First-principles data

- homogeneous gas-phase protolytic reaction between RuCl4 and HI producing RuCl3I and HCl: ωB97X-D3(BJ) (remark: a ground state's spin is unsure) reaction entropy at 298 K and 1 bar 6.3 J/(mol K), zero-point contribution to the reaction enthalpy 2.3 kJ/mol